Simulation summary

EuSiF6 (space group R-3m) by HSE06 -> narrowing of the HSE06 gap on aligning the spins 0.11 eV, HSE06 gap with parallel spins 4.66 eV
ScCrN2 (space group R-3m) by HSE06 -> narrowing of the HSE06 gap on aligning the spins 2.13 eV, HSE06 gap with parallel spins 0.33 eV